First-principles data

In<sub>3</sub>Al<sub>2</sub>As<sub>2</sub>Bi<sub>3</sub> (space group Imm2, No. 44) by r²SCAN+D3(BJ) => calculated band gap 0.00 eV
SrLa<sub>2</sub>SnO<sub>6</sub> (space group R3, No. 146) by DFT (PBEsol) (remark: without LO-TO splitting) => highest zone-center phonon 576 cm⁻¹
BaAuSn (space group P63/mmc), +1.5% biaxial strain in the (11-20) plane by HSEsol => volume 31.6 Å³ per atom
K<sub>3</sub>F<sub>2</sub>Br (space group Immm, No. 71) by HSE06 hybrid DFT => electron effective mass 0.47 electron masses
zinc metatitanate (space group P-1, No. 2), -1% biaxial strain parallel to (001) by r2SCAN meta-GGA => longest distance from O to its first shell of neighbours 2.156 Å, strain normal to the (001) plane 1.117 %
Co<sub>4</sub>AlSi<sub>3</sub> (space group Im-3m, No. 229) by HSE06 hybrid DFT => formation energy -0.46 eV per atom
MgRh<sub>5</sub> (space group P-62m, No. 189), -1% biaxial strain parallel to (0001) by r2SCAN meta-GGA => strain normal to the (0001) plane 0.741 %
ordered V<sub>3</sub>Ge<sub>0.5</sub>Si<sub>0.5</sub> (space group Pm-3, No. 200) by rVV10 => density of states within about 0.2 eV of the Fermi level 1.436 states/eV per atom
LaRhP (space group P6<sub>3</sub>/mmc, No. 194) by r2SCAN meta-GGA => formation energy -1.38 eV per atom
W6GeSi (space group Pm-3) by SevenNet-0 (machine-learned potential) => formation energy -0.13 eV per atom
La<sub>2</sub>InCuSi<sub>2</sub> (space group P-6m2, No. 187) by vdW-DF3-opt2 => density of states within about 0.2 eV of the Fermi level 0.681 states/eV per atom
InGaAs2O8 (space group C2) by r2SCAN meta-GGA => electron effective mass 0.45 electron masses
NaMnSb (space group P4/nmm, No. 129) by DFT-LDA => magnetic moment 0.00 μB per atom
ZnSnBi<sub>2</sub> (space group I-42d, No. 122), ε_[001] = +1.5%, uniaxial by r2SCAN meta-GGA => volume 34.9 Å³ per atom
BaSr<sub>5</sub>Zr<sub>6</sub>O<sub>18</sub> (space group P-6m2, No. 187) by N12-SX => calculated band gap 5.10 eV
BaMg2Cu (space group R3m) by r2SCAN meta-GGA => formation energy 0.02 eV per atom